DFT results

Q: What does HSE06 (relaxed in HSE06) give for oxygen interstitial defect in amorphous In-Ga-Zn oxide of metal composition In:Ga:Zn = 4:1:1 (at a site where it rests at charge 0 as a peroxide ion, with O bonded to In at 2.21 Å, In at 2.24 Å, and O bonded to In at 2.16 Å, In at 2.19 Å, In at 2.36 Å) (remark: a learned potential made the glass; not checked against measurements, and a related check on crystals missed; one site in one model; includes a lasting rearrangement of the glass)?
A: The effective electron–electron correlation energy U is -0.82 eV.

Task: estimate the r²SCAN result for a molecule of O2 occupying an interstice of the amorphous In2O3 network (at a site beside a void where it rests at charge 0 as a triplet O2 molecule, with O bonded to no metal, and O bonded to no metal) (remark: a learned potential made the glass; not checked against measurements, and a related check on crystals missed; one site in one model; in a larger cell the conduction band may take its electrons; includes a lasting rearrangement of the glass).
Answer: effective electron–electron correlation energy U -0.53 eV

Q: What does HISS give for substitutional N at the O site in a-InGaZnO with In:Ga:Zn = 1:3:2 (at an O site originally bonded to Ga at 1.85 Å, In at 2.09 Å, In at 2.09 Å) (remark: a learned potential made the glass; not checked against measurements, and a related check on crystals missed; a single hole may be bound too weakly; one site in one model)?
A: The effective electron–electron correlation energy U is 0.24 eV.

Q: What does HSE give for H_i near the m-ZrO2(001)/a-SiO2 interface (4.7 Å into the monoclinic ZrO2 from interface 1, bonded to 1 O at charge +1, bonded to 3 Zr at charge -1) (remark: one site in one model; the H stays a proton, with its electrons on the stack's own atoms; this method missed its lab check)?
A: The effective U for charge state 0 is -1.90 eV.

Q: What does HSE06 (relaxed in HSE06) give for interstitial O in loosely packed, low-density amorphous InGaZnO4 (4.75 g/cm³) (at a site where it rests at charge 0 as a peroxide ion, with O bonded to Ga at 1.94 Å, Zn at 2.21 Å, and O bonded to Ga at 2.05 Å, In at 2.21 Å) (remark: a learned potential made the glass; not checked against measurements, and a related check on crystals missed; one site in one model; includes a lasting rearrangement of the glass)?
A: The effective electron–electron correlation energy U is -0.21 eV.

Q: What does DD-PBE0 give for nitrogen incorporated in place of oxygen in an amorphous Ga-Zn-O network (Ga-to-Zn ratio of 1 to 2) (at an O site originally bonded to Zn at 1.95 Å, Zn at 1.97 Å, Zn at 2.00 Å, Zn at 2.02 Å) (remark: a learned potential made the glass; not checked against measurements, and a related check on crystals missed; a single hole may be bound too weakly; one site in one model)?
A: The effective electron–electron correlation energy U is 0.71 eV.

Q: What does TASK give for Si substituting for C close to the interface of SiO2 with the polar 4H-SiC surfaces (0.4 Å into the 4H-SiC from interface 2, the C face, (000-1), of 4H-SiC against SiO2, at a site bonded to 4 Si) (remark: one site in one model; includes a wider rearrangement of the stack; not converged with the cell's size; the same calculation in HSE06 missed its lab check)?
A: The effective U for charge state -1 is -2.14 eV.

Q: What does TASK give for H interstitial near the interface of noncrystalline SiO2 on noncrystalline InGaZnO4 (model 2) (3.5 Å into the amorphous InGaZnO4 from interface 2, bonded to 1 O at charge +1, bonded to 1 Ga + 1 In at charge -1) (remark: one site in one model; not converged with the cell's size; a charge may be bound only by the small cell; its depth differs with its charge; the same calculation in HSE06 missed its lab check)?
A: The effective U for charge state 0 is -5.66 eV.

Q: What does HISS give for substitutional N at the O site in a-InGaZnO with In:Ga:Zn = 1:1:2 (at an O site originally bonded to Ga at 1.90 Å, Zn at 2.08 Å, In at 2.09 Å, Zn at 2.25 Å) (remark: a learned potential made the glass; not checked against measurements, and a related check on crystals missed; a single hole may be bound too weakly; one site in one model)?
A: The effective electron–electron correlation energy U is -0.12 eV.

Task: estimate the HSE result for near-interface V_O, SiO2 on Si-strained Si0.75Ge0.25(110) (4.7 Å into the amorphous SiO2 from interface 2, at a site bonded to 2 Si) (remark: one site in one model; this method missed its lab check).
Answer: effective U for charge state +1 -3.16 eV

Q: What does r²SCAN give for N on O's site in amorphous In-Ga-Zn oxide (In:Ga:Zn = 1:4:1) (at an O site originally bonded to Ga at 1.81 Å, Ga at 1.93 Å, Ga at 1.94 Å) (remark: a learned potential made the glass; not checked against measurements, and a related check on crystals missed; a single hole may be bound too weakly; one site in one model; includes a lasting rearrangement of the glass)?
A: The effective electron–electron correlation energy U is -0.25 eV.

Task: estimate the HSE06 (relaxed in HSE06) result for an intact O2 molecule in the interstitial space of amorphous In–Ga–Zn oxide (In/Ga/Zn = 2/3/1) (at a site beside a void where it rests at charge 0 as a triplet O2 molecule, with O bonded to In at 2.53 Å, and O bonded to no metal) (remark: a learned potential made the glass; not checked against measurements, and a related check on crystals missed; one site in one model).
Answer: effective electron–electron correlation energy U 0.30 eV

Task: estimate the HSE result for substitutional N at the O site in a-InGaZnO with In:Ga:Zn = 1:1:4 (at an O site originally bonded to Ga at 1.84 Å, Zn at 1.99 Å, In at 2.18 Å, Zn at 2.25 Å) (remark: a learned potential made the glass; not checked against measurements, and a related check on crystals missed; a single hole may be bound too weakly; one site in one model).
Answer: effective electron–electron correlation energy U 0.27 eV

Task: estimate the TASK result for Ga-on-Hf substitutional defect near the amorphous HfO2/amorphous InGaZn4O7 heterointerface (6.1 Å into the amorphous HfO2 from interface 1, at a site bonded to 7 O) (remark: one site in one model; includes a wider rearrangement of the stack; the same calculation in HSE06 missed its lab check).
Answer: effective U for charge state 0 -0.44 eV

Task: estimate the HISS result for N on O's site in amorphous In-Zn oxide (In:Zn = 1:2) (mean over sites) (remark: a learned potential made the glass; not checked against measurements, and a related check on crystals missed; a single hole may be bound too weakly).
Answer: effective electron–electron correlation energy U -0.04 eV

Q: What does HSE give for interstitial O near the interface of amorphous Al2O3 on amorphous InGa3Zn2O8 (1.6 Å into the amorphous InGa3Zn2O8 from interface 2, bonded to 1 O at charge +2, bonded to 2 Ga + 1 Zn at charge -2) (remark: one site in one model; includes a wider rearrangement of the stack; not converged with the cell's size; this method missed its lab check)?
A: The effective U for charge state +1 is 0.37 eV.